Calculated properties

LDA gives CsNaS (P6₃/mmc) a ΔHf of -1.14 eV atom⁻¹.
r2SCAN predicts that Zr₂ZnGa₅ (Cmmm) has a ΔHf of -0.43 eV atom⁻¹.
r2SCAN predicts that Ti4Ru (I4/m) has a ΔHf of -0.35 eV atom⁻¹.
rVV10 gives V₆IrGe (Pm-3) a ΔHf of -0.35 eV atom⁻¹.
PET-OMAD-S (machine-learned potential) gives In2PSb (Pmn21) a ΔHf of -0.10 eV atom⁻¹.
HSE06 gives CuAl₅O₈ (F-43m) a ΔHf of -2.78 eV atom⁻¹.
r2SCAN predicts that Cs2AgScBr6 (Fm-3m) has a ΔHf of -1.87 eV atom⁻¹.
PET-OMat-S (machine-learned potential) predicts that PtPdPb (C2/m) has a ΔHf of -0.13 eV atom⁻¹.